Computed values

We ran SevenNet-l3i5 (machine-learned potential) on NaLiTaNbO6 [R3] and found that its elastic constant C44 is 35.74 GPa, its Poisson's ratio (Hill average) is 0.274, its longitudinal speed of sound in a polycrystal is 5.202 km/s, its transverse speed of sound in a polycrystal is 2.901 km/s and its elastic Debye temperature is 421.7 K.